Simulation summary

h-BN [P63/mmc], Be on B's site next to a vacancy of B, at the measured lattice, charge -1, spin 1/2, about C1 symmetry by r²SCAN on HSE06 geometries → total boron spin population 0.02 electrons, total beryllium spin population 0.00 electrons, total nitrogen spin population 0.98 electrons
bond scission in adsorbed SiFI3 yielding SiFI2* + I* on the Si/Ti-terminated (131) plane of the C54 polymorph of TiSi2 (Miller indices for a < b < c) by harmonic transition-state theory on r²SCAN+rVV10//rev-vdW-DF2 (remark: the same calculation in rev-vdW-DF2 missed its lab check on barriers; it probably has a faster way to split; no saddle, as the path falls straight to the products) → log10 of the site-normalized backward rate constant in s⁻¹ at unit coverages, 300 °C 0.6, log₁₀ of the surface reaction probability per collision from the gas phase at 300 °C 0.0
pre-reactive complex in the gas-phase reaction of In(CH3)3 with CH3CH(CH3)OH forming In(CH3CH(CH3)O)(CH3)2 and CH4, total electron spin 0 by ωB97X-D3(BJ) → relative entropy at 298 K and 1 bar (vs. separated reactants) -171.1 J/(mol K), Σq_Hirshfeld (atoms of reactant 1) -0.20 e
amorphous In-Ga oxide (In:Ga = 3:1), In atom (bonded to 6 O; 3.12 Å from the defect) at interstitial H (charge +1; as a hydroxyl; nearest metals Ga at 2.4 Å, In at 2.6 Å, In at 2.7 Å, In at 2.8 Å and In at 3.1 Å) by HSE06 on r²SCAN geometries (remark: such values missed their lab check, which had only other elements; a learned potential made the glass) → C_Q (e²qQ/h) of ¹¹⁵In -218 MHz
H2O* dissociation to OH* + H* on the (110) face of Al-terminated D0₂₃ (ZrAl3-type) ZrAl3 by rev-vdW-DF2 (remark: not checked against measurements) → reaction energy relative to isolated adsorbed species, without coadsorbate interactions -1.37 eV
an As vacancy near the interface of Al2O3 on Ga-terminated GaAs(001), 7.6 Å into the GaAs from interface 1, the upper cation-terminated (001) face of GaAs against Al2O3, at a site bonded to 4 Ga by HSE06 hybrid DFT (remark: one site in one model; a metastable level; this method missed its lab check) → thermodynamic transition level ε(+1/0) relative to the valence band maximum of amorphous Al2O3 3.47 eV, depth of the (+1/0) defect level below the conduction band edge of amorphous Al2O3 1.97 eV, Fermi level position above the GaAs VBM where the stable charge state changes between 0 and -1 0.60 eV, (0/-1) charge transition level below the CBM of GaAs 0.64 eV, thermodynamic transition level ε(0/-1) relative to the valence band maximum of amorphous Al2O3 3.33 eV, depth of the (0/-1) defect level below the conduction band edge of amorphous Al2O3 2.10 eV
ZnO, substitutional P on the O site (P_O), μ_tot(q = +5) = 0 μB, μ_tot(q = +4) = 1 μB, q = +5 in a metastable atomic configuration by DD-r²SCAN (remark: it has rearranged away from the named sites; the same atoms are lower as another defect; one charge is never the lowest (negative U); an unsure charge correction) → charge-state transition level (5+/4+) referenced to the VBM 1.66 eV, charge-state transition level (5+/4+) under the CBM 1.68 eV
Ti substituting for Al at the Σ9 (221)[1-10] symmetric tilt grain boundary in CsCl-type RuAl, one solute atom per 0.80 nm² by r2SCAN meta-GGA (remark: not checked against measurements; the fracture surfaces are metastable) → Rice-Wang change in work of separation per solute atom, solute left in its as-cleaved position (negative if embrittling) 0.32 eV, ΔW_sep (solute at its as-cleaved surface site) 0.06 J m-2, solute segregation energy to the free surface of RuAl, substitutional bulk reference, no migration to another surface site after cleavage (negative favours segregation) 0.38 eV
aminated monoclinic HfO2(001) slab with 3.8 NH2 and 3.8 OH per nm², both in bridge sites, O atom (bonded to C, and to Hf of the surface; accepting an H bond from N) of intact adsorbed CO2, adsorbed at an areal density of 0.95/nm² by HSE06 ΔSCF on r²SCAN+rVV10 geometries (remark: its lab check passed, but had no case like this; the surface is metastable, as it has a lower form; at best metastable, as a reacted form is lower) → O 1s binding energy (referenced to the vacuum level of the adsorbate-free surface, calibrated to one measured line) 535.85 eV, ΔEB(O 1s) relative to the substrate line 1.15 eV
Pt in place of one Ti atom 5.1 Å below the Si/Ti-terminated TiSi(210) surface, axes b < c < a by rev-vdW-DF2 → Pt z-coordinate relative to the top atoms of the clean slab (positive towards vacuum) -5.14 Å, displacement Δr of Pt from its nominal lattice site 0.08 Å, Pt–Si NN distance 2.50 Å, net Bader charge of Pt -1.05 e, maximum displacement of the host atoms 0.06 Å
Mo((CH3)3CN)2(N(CH3)2)2 adsorbed on Si-terminated tetragonal MoSi2(112) precovered with 4.8 H per nm², 1.65 nm² cell by rev-vdW-DF2 → net QTAIM charge on the adsorbate -0.81 e, Δφ on adsorption -1.32 eV, wavenumber of the stiffest harmonic adsorbate mode 3066 1/cm
Si, Mn–Au defect pair (Mn_i–Au_Si), ground-state structure at each charge state q by HSE06 hybrid DFT → change in defect formation energy at -1.5% volumetric strain under hydrostatic deformation, charge state -1, Fermi level at the VBM 120 meV, change in defect formation energy at +1.5% volumetric strain under hydrostatic deformation, charge state -1, Fermi level at the VBM -118 meV, formation energy relative to the unstrained crystal at -2% biaxial strain in the (001) plane, most stable orientation, defect charge -1, Fermi energy at the valence band edge 88 meV, formation energy relative to the unstrained crystal at +2% biaxial strain in the (001) plane, most stable orientation, defect charge -1, Fermi energy at the valence band edge -381 meV, change in defect formation energy at -1% strain under uniaxial stress along [110] for charge state -1, most favorable orientation, Fermi level at the VBM -36 meV, change in defect formation energy at +1% strain under uniaxial stress along [110] for charge state -1, most favorable orientation, Fermi level at the VBM -94 meV
OsAl [Pm-3m], Sn diffusing by the vacancy mechanism, occupying the Al lattice site, associated with a missing Al atom by RPBE on r²SCAN geometries (remark: not checked against measurements; an upper bound; activation energies built on it missed their lab check) → migration barrier in all three dimensions 3.83 eV, highest transition-state energy among the impurity hops, referenced to the ground-state impurity–vacancy complex 3.34 eV
hydrogenated amorphous silicon carbonitride (SiCN:H) with 21% H (modelled as Si46N32C26H28), reaction Si-N + HCl → Si-Cl + H-N of one molecule with one Si-N bond, at one 1.79 Å bond picked for a low product, with the attacked Si bonded to 1 H and 3 N, and the leaving N to 3 Si at angles of 89° and 120° to the bond by r²SCAN+rVV10 (remark: the glass is a bond-switching model; this glass's gap and easiest reactions may be those of defects; the highest of 2 saddles) → zero-point energy correction to the transition-state energy relative to the free gas and the empty glass -0.01 eV
intergranular chlorine diffusion along the Σ3(112)[1-10] symmetrical tilt boundary in fcc iridium by RPBE (remark: the same calculation in r2SCAN missed its lab check) → activation energy for diffusion along [1-10] (including any defect formation energy) 2.52 eV, activation energy for diffusion along [11-1] (including any defect formation energy) 2.60 eV, activation energy in the easiest direction minus the bulk value -0.46 eV, segregation-corrected activation energy difference, Qgb + E_seg − Q_bulk (easiest direction) -1.92 eV
ScF3(100) surface at a six-coordinate site, reaction Sc* + 3 F* + 2 HBr(g) → Sc vacancy + ScFBr2(g) + 2 HF(g) at a top Sc atom (originally bonded to 6 F), in-plane supercell area: 1.62 nm2 by HSE06-D3(BJ)//r²SCAN+rVV10 (remark: r2SCAN+rVV10 missed its lab check on which materials etch; includes a rearrangement of the surface; the vacancy's form may be peculiar to r2SCAN+rVV10) → ΔE_overall per atom removed 5.11 eV